gamma-N3Nb4, Fe dopant on a Nb site (Fe_{Nb}) (5-fold site), 1 in 20 / r2SCAN / lattice parameter a: 4.384 angstrom / c-axis lattice parameter: 8.615 angstrom / mean distance between the dopant and its 5 nearest neighbours: 2.283 angstrom / ΔV_atom/V_atom: -0.537 %